We ran DFT (r2SCAN) on the complex formed by Ga substituting for Hf and W substituting for Hf in ordered Hf0.5Zr0.5O2 (space group Pc, #7) (atomically ordered alloy, global-minimum geometry for each charge state q) (remark: not checked against measurements) and found that its (0/-) CTL above the VBM is 3.12 eV, its pressure coefficient of the energy separation from the VBM up to the (0/-1) level is 12 meV/GPa and its pressure derivative of the (0/-1) level depth below the conduction-band minimum is 1 meV/GPa.
We ran r2SCAN molecular dynamics on one impact of a neutral 50 eV Xe atom on monoclinic HfO2(-111) after fluorination to a coverage of 18.3 F/nm² (incident along the surface normal, aim point 0.1 Å from the topmost Hf, trajectory 0.54 Å from F (1.8 Å above the top) and 0.10 Å from a top Hf, T = 0 K) (remark: not checked against measurements; one trajectory, not a mean) and found that its outgoing kinetic energy of the scattered xenon projectile is 1.79 eV, its scattered Xe energy normalized to its incident energy is 3.6 %, its off-normal exit angle of the reflected Xe projectile is 19 degrees and its angle between the incident and final velocities of the scattered Xe is 161 degrees.
We ran harmonic transition-state theory on r2SCAN+rVV10//rev-vdW-DF2 on the reaction Rh(C2H4)2(acac)* → Rh(CH3C(O)CHC(CH2)O)(C2H4)2* + H* on Rh(111) precovered with 11.4 Al per nm² (1.57 nm² cell, acac: acetylacetonate) (remark: the same calculation in rev-vdW-DF2 missed its lab check on clean surfaces' barriers; the surface itself rearranges; it may split as it lands; the layer has a lower arrangement that the search missed; the barrier may be far too high, as the path may not begin at the reactant's lowest pose; the search may have missed a lower arrangement of the layer; the slab's lower magnetic state isn't used; may be too fast, as any rise to the separated fragments isn't counted) and found that its log10 k_fwd (s⁻¹) at 200 °C is -7.1, its log10 k_fwd (s⁻¹) at 300 °C is -3.3 and its log10 k_fwd (s⁻¹) at 400 °C is -0.7.
When an O atom (bonded to 1 In and 3 Zn at 1.97 to 2.11 Å) in amorphous indium-zinc oxide (1:5 In:Zn) (pristine, quenched model 4) is calculated with DFT (r2SCAN) (remark: such values missed their lab check; a learned potential made the glass), the ¹⁷O quadrupole coupling C_Q (eQV_zz/h) is 3.21 MHz and the asymmetry η_Q of the quadrupole coupling tensor is 0.56.
We ran rev-vdW-DF2 on BH2 on the (321) surface of molybdenum precovered with 6.3 bromine atoms per nm² (periodic surface cell of 1.11 square nanometres) (remark: this method missed its lab check on clean surfaces) and found that its formation energy relative to BH3(g) and H2(g) is -2.20 eV and its E_ads − E_ads(clean surface), positive if weaker is 0.54 eV.
When an ordered monolayer of the phosphonic acid C11H23O3P (R-PO(OH)2 → RPO3H* + ½ H2, R = undec-10-enyl) on bare Al(111) substrate (molecular coverage 4.84 nm⁻², 1 per periodic cell) is calculated with r2SCAN+rVV10 on rev-vdW-DF2 geometries (remark: this kind of calculation missed its lab check; such changes were mostly too negative; a thicker slab binds a little more weakly), the coating-induced work function change is -1.85 eV.
We ran r2SCAN with a full core hole on an O atom (neighbours In at 2.16 Å (which has 6 O), In at 2.16 Å (6 O), In at 2.23 Å (6 O), In at 2.24 Å (6 O)) in a-InGaZnO (In:Ga:Zn = 4:1:1) (sample 7, generated by quenching, no defect introduced, smeared by 1 eV, energy axis anchored to the peak position measured for ZnO) (remark: such values missed their lab check; a learned potential made the glass) and found that its O K-edge XANES onset energy at σ = 0.25 Mb is 531.75 eV, its intensity-weighted mean energy of the O K-edge absorption (528–548 eV) is 538.05 eV, its photon energy of the 1st of 2 absorption maxima at the oxygen K edge is 533.1 eV and its photon energy of O K-edge absorption peak 2 of 2 is 537.9 eV.
When atomic Cl adsorbed on Si-terminated NiSi2(111) precovered with 10.4 Si per nm² (1.15 nm² cell) is calculated with optB88-vdW//rev-vdW-DF2 (remark: the same calculation in rev-vdW-DF2 missed its lab check on clean surfaces), the E_ad (negative = bound) is -3.73 eV and the E_ads − E_ads(clean surface), positive if weaker is -0.17 eV.
When the complex formed by N substituting for O and an In monovacancy in IGZO (InGaZnO4) (space group P2/m, #10) (Ga and Zn ordered in rows, charge +1, spin 1/2, on the In site with 6 O at a mean 2.19 Å and the O site with 1 Ga and 3 In at a mean 2.15 Å, about C1 symmetry, nucleus: O with 1 N at 1.37 Å and 2 In at 2.21 to 2.26 Å, 1.37 Å from the atom with the most spin) is calculated with r2SCAN on HSE06 geometries, the quadrupolar coupling constant χ of oxygen-17 is -10.7 MHz and the atomic spin population (Voronoi partitioning) is 0.136 electrons.
When the reaction Hf(CH3O)(MeCp)2(CH3)* → Hf(cyclo[C(CH2)CHCHCHCH])(CH3O)(MeCp)(CH3)* + H* on Hf/N-terminated HfN(100) is calculated with harmonic transition-state theory on r2SCAN+rVV10//rev-vdW-DF2 (remark: the same calculation in rev-vdW-DF2 missed its lab check on barriers; an adsorbate's ring lies on the surface, and has nearly left its metal), the log10(k_rev/s⁻¹) at 300 °C, per site at unit coverages is -9.3.
When the reaction P=O + H2 → P(H)-OH of one molecule with one P=O bond in borophosphosilicate glass with three B and two P to 14 Si (modelled as Si28B6P4O75) (at one 1.46 Å bond picked for a low transition state, with the attacked P bonded to O at 1.46, O at 1.55, O at 1.57 and O at 1.57 Å, and the double bond's O to 1 P) is calculated with r2SCAN+rVV10 (remark: the glass is a bond-switching model; the highest of 2 saddles; rough, as the saddle's unstable mode wasn't resolved; a higher saddle may lie on the way), the ZPE correction to the barrier measured from the separated reactants (free gas and empty glass) is 0.28 eV.
When the gas-phase protolysis Rh(C2H4)2Cp + CH3CH2OH → Rh(CH3CH2O)(C2H4)2 + CpH is calculated with ωB97M-V//ωB97X-D3(BJ) (remark: this method missed its lab check on activation energies; the saddle lies below the separated products), the activation enthalpy at 298 K relative to the separated reactants on the singlet surface is 128.1 kJ/mol.
When the reaction CH3CH2OH* → CH3CHOH* + H* on Ru(0001) precovered with 9.8 CO per nm² (1.02 nm² cell) is calculated with rev-vdW-DF2 (remark: this method missed its lab check on clean surfaces' barriers; the barrier may be too high, as the path starts above the reactants' lowest state; it binds differently on the clean surface), the ΔE_a,app (covered − clean), with gas-phase reference states is 0.46 eV.
When BAs (space group F-43m) doped with 5.7×10²⁰ cm⁻³ O occupying 1.56% of the As sublattice (neutral dopant superlattice, r2SCAN cell parameters of the undoped host, mm2 (C_2v) symmetry at the dopant, SOC excluded) is calculated with DFT (r2SCAN) (remark: not checked against measurements; another form is close in energy, and other methods may prefer it; one dopant per cell can't show mixed charge states), the free carriers per dopant in the host bands is 0.00.
When an excess Sb atom in non-crystalline La2O3 (ensemble mean over amorphous models, lowest-energy site in each) is calculated with HSE06 on r2SCAN geometries (remark: not checked against measurements; a learned potential made the glass; this method may prefer other sites; charge or spin leaves the guest in some cells; an electronic state is unsure; a charge between them is left out, as it didn't stay on the guest), the (5+/3+) CTL above the VBM is 1.24 eV.
When Ag substituting for Al at the Σ3 (111)[1-10] symmetric tilt grain boundary in IrAl with the CsCl structure (area per solute atom of 0.62 nm²) is calculated with DFT (r2SCAN) (remark: not checked against measurements; the fracture surfaces are metastable), the free-surface minus interface segregation energy per solute atom (Rice-Wang, negative = embrittling), with the most stable site on either fracture surface is 0.06 eV, the change in ideal work of separation per area, solute in its most stable free-surface site on either side is 0.02 J m⁻² and the surface segregation energy from a substitutional site in bulk IrAl, solute at its most stable site on either fracture surface (negative if bound) is -0.47 eV.
When an isolated Ag atom dissolved in sp²-bonded a-BN (q = -1, midgap Fermi level, mean over the most stable site in each supercell) is calculated with DFT (r2SCAN) (remark: not checked against measurements; the glass is a bond-switching model; the guest binds to a flaw of the glass in some cells; the glass settled further in some cells; charge or spin leaves the guest in some cells), the solution energy with respect to elemental bulk Ag is 2.14 eV and the E_sol vs. isolated Ag atom is -0.73 eV.
When the reaction Ga-O-H* + SiCl4 → Ga-O-SiCl3* + HCl (next cycle's ligand exchange; following O-H* + GaMe3 → O-GaMe2* + CH4 and then O-GaMe2* + H2O → O-GaMe(OH)* + CH4 and then O-GaMe(OH)* + H2O → O-Ga(OH)2* + CH4; the grafted Ga is bonded to one O and one OH of the surface) on SiO2(101) (α-cristobalite, 4.9 single silanols/nm²) (computational cell spanning 1.63 nm^2) is calculated with HSE06-D3(BJ)//r2SCAN+rVV10 (remark: the starting surface has a lower form), the calculated electronic gap of the thin slab model with its surface states prior to the reaction step is 7.14 eV, the ε_HOMO of the starting slab relative to the vacuum level is -8.66 eV, the E_LUMO of the slab vs. vacuum (before the step) is -1.53 eV, the calculated electronic gap of the thin slab model with its surface states following the reaction and release of any volatile product is 7.37 eV, the post-reaction HOMO level of the slab relative to E_vac (any gaseous by-product removed) is -9.01 eV and the lowest unoccupied orbital energy of the slab on the vacuum scale after the step, once any gaseous product has left is -1.63 eV.
We ran HSE06 on r2SCAN geometries on an O atom (bonded to 2 In and 1 Ga; 2.82 Å from the defect) at an O vacancy (charge +2; the missing O was bonded to 1 In and 2 Ga; nearest metals Ga at 2.2 Å, In at 2.2 Å, Ga at 2.8 Å, Zn at 3.0 Å and In at 3.1 Å) in a-InGaZnO (In:Ga:Zn = 2:3:1) (remark: such values missed their lab check; a learned potential made the glass) and found that its ¹⁷O quadrupole coupling C_Q (eQV_zz/h) is 6.01 MHz.
We ran DD-r2SCAN on Au on Si's site in zinc-blende SiGe (space group F-43m) (an ordered alloy, in its lowest form at each charge) (remark: the spin is unsure; not checked against measurements) and found that its minimum principal component of the elastic dipole tensor for q = 0 (positive = expansive) is -3.9 eV, its intermediate principal elastic dipole component, charge 0 (sign convention: positive = expansive) is 1.8 eV and its largest eigenvalue of the defect force-dipole tensor at charge 0 (positive when the defect expands the lattice) is 10.4 eV.
We ran RPBE + defect scattering theory on a single additional Cl atom in zirconium disilicide (ZrSi2) (space group Cmcm, #63) (having replaced one Si by kick-out, that Si pushed off its site) (remark: not checked against measurements; a host atom left its site as it relaxed; another form has nearly the same energy) and found that its direction-averaged residual resistivity per atomic percent in the dilute limit is 62.6 μΩ cm per at.%.
We ran DD-r2SCAN on Ti substituting for Ga in zincblende gallium phosphide (space group F-43m, #216) (spin-polarized, total moment 0 μB at charge state +1 and 1 μB at charge state 0) (remark: such values missed their lab check) and found that its reorganization energy in charge state +1, from the optimized geometry of charge state 0 is 0.14 eV, its S_HR in charge state +1, from the geometry of charge state 0 is 4.8, its accepting-mode phonon energy ħΩ for charge state +1, along the +1/0 configuration coordinate is 28 meV, its reorganization energy in charge state 0, from the optimized geometry of charge state +1 is 0.14 eV, its S_HR in charge state 0, from the geometry of charge state +1 is 4.8 and its accepting-mode phonon energy ħΩ for charge state 0, along the +1/0 configuration coordinate is 28 meV.
We ran TASK on r2SCAN geometries on InSb (space group F-43m) doped with 2.3×10²⁰ cm⁻³ C occupying 1.56% of the Sb sublattice (periodic dopant array, charge state q = 0, cell fixed to the undoped r2SCAN+rVV10 lattice, no SOC) (remark: the same calculation in HSE06 missed its lab check) and found that its calculated Δ(E_C − E_V) of the pristine host with the same density p of jellium-compensated holes is 0.002 eV, its absorption-edge blueshift for the pristine host with as many holes and a uniform compensating background is 0.272 eV, its optical effective mass of the undoped host with the same number of holes in a jellium background is 0.353 m0 and its unscreened plasma energy of the undoped host at the same hole concentration with a jellium background is 0.938 eV.
When Al(C2H5)3 on Al/Rh-terminated RhAl(110) with 9.9 preadsorbed F atoms/nm² (periodic surface cell of 1.01 square nanometres) is calculated with optB88-vdW//rev-vdW-DF2 (remark: the same calculation in rev-vdW-DF2 missed its lab check on clean surfaces; the surface itself rearranges; the layer rearranges into a lower form than its reference; it may split as it lands; the layer has a lower arrangement that the search missed; the search may have missed a lower arrangement of the layer; may include a further rebuilding of the surface), the E_ad (negative = bound) is -2.42 eV.
When mode I cleavage on (111) in AuCu (space group P4/mmm, #123) (L1_0 structure, cleaved at an interlayer spacing of 2.23 Å, mixed Cu-Au termination on both surfaces) is calculated with PBEsol on rescaled r2SCAN geometries (remark: not checked against measurements), the relaxed work of separation W_sep in the 1×1 surface cell (both surfaces combined) is 2.47 J m⁻², the rigid decohesion energy (sum over both surfaces, no relaxation) is 2.51 J m⁻² and the maximum traction under rigid separation (estimated at the r2SCAN peak-traction opening) is 19.0 GPa.
When bond cleavage in adsorbed SiCl3CH3 yielding SiCl2CH3* + Cl* on the Mo/Si termination of tetragonal MoSi2(110) is calculated with harmonic transition-state theory on r2SCAN+rVV10//rev-vdW-DF2 (remark: the same calculation in rev-vdW-DF2 missed its lab check on barriers; the saddle has no imaginary mode on a rigid slab), the log10 k_fwd (s⁻¹) at 200 °C is 7.8, the log10 k_fwd (s⁻¹) at 300 °C is 8.6, the log10 k_fwd (s⁻¹) at 400 °C is 9.2, the log10(k_rev/s⁻¹) at 300 °C, per site at unit coverages is 5.4 and the log10 of the probability of reaction per surface impingement from the gas at 300 °C is 0.0.
When the complex formed by Ti substituting for Si and a N monovacancy in β-silicon nitride (N site with 3 Si ligands, mean bond length 1.73 Å, net spin moment 1 μB when the charge is 0 and 0 μB when it is -1) is calculated with DFT (r2SCAN) (remark: such values missed their lab check), the 0 K emission peak width (FWHM) for capture of a CBM electron by the 0 charge state is 0.55 eV and the emission linewidth at 0 K for hole capture by the -1 charge state is 0.54 eV.
We ran HSE06-D3//r2SCAN+rVV10 on SiH2Cl2 on clean α-Al2O3(1-102) (intact molecule, surface coverage 0.82 nm^-2) (remark: not checked against measurements) and found that its energy of adsorption, negative when adsorption is favorable is -2.41 eV.
When the reaction Hf-O + HCl → Hf-Cl + H-O of one molecule with one Hf-O bond in glassy HfAl2O5 (for cleavage of one typical Hf–O bond of length 2.27 Å, Hf center bound to 7 O, departing O bound to 3 Al and 1 Hf, angles at O of 79°, 100° and 125° to the bond) is calculated with r2SCAN on r2SCAN+rVV10 geometries (remark: the same calculation in r2SCAN+rVV10 missed its lab check on reaction energies; a learned potential made the glass; other bonds change too; the search is unsure in glasses with a metal; the molecule falls apart with no barrier), the energy of the product minus that of the free molecule plus the empty glass is 1.71 eV.
When the reaction Si-C + CH3OH → Si-OCH3 + H-C of one molecule with one Si-C bond in bridged organosilica glass (SiCOH) with 25% CH2 and 75% O bridges (simulated as Si32C16O48H32) (one representative site, d(Si–C) = 1.86 Å, attacked Si bound to 2 O + 2 C, leaving C to 2 H + 2 Si, ∠Si–C–X = 108°, 110°, 118°) is calculated with transition-state theory on r2SCAN+rVV10 (remark: not checked against measurements; the glass is a bond-switching model; may be several orders of magnitude too high; no tunnelling or back reaction), the base-10 logarithm of the unimolecular rate constant in s⁻¹ for reaction of the pre-reactive complex at 25 °C is -26.5 and the log₁₀ of the pseudo-first-order rate constant per bond in s⁻¹, in equilibrium with gas at 1 bar and 25 °C is -26.5.
We ran LC-ωPBE-D3(BJ)/SMD//B3LYP-D4 on the aqueous cleavage of the Sn-O bond of Sn(OH)3-OZn(OH)(H2O)2 (a cluster model of an oxide of In, Ga, Zn or Sn, such as IGZO or ITO) by H2O2 (keeping its O-O bond) (3 additional explicit waters, etchant concentration 1 mol/L, via initial coordination of the entering group to the metal) (remark: this method missed its lab check; includes the metal's uptake of water; the metal may hold too few waters; forms with a further bridge, which can be much lower, were left out) and found that its free energy of the product complex with respect to the isolated reactants at 25 °C is -69.9 kJ/mol.
When the reaction Al(CH3)2Cl* → Al(CH3)Cl* + CH3* on Al-terminated RuAl(100) precovered with 2.5 acac per nm² (1.61 nm² cell, acac: acetylacetonate) is calculated with r2SCAN+rVV10//rev-vdW-DF2 (remark: the same calculation in rev-vdW-DF2 missed its lab check on clean surfaces' barriers; the saddle has no imaginary mode on a rigid slab; it binds differently on the clean surface; the clean surface's cell may differ in width), the ΔE_a,app (covered − clean), with gas-phase reference states is -0.24 eV.